Within PBE, Li2VOsO6 in R3 is found to have a volume of 10 Å³/atom.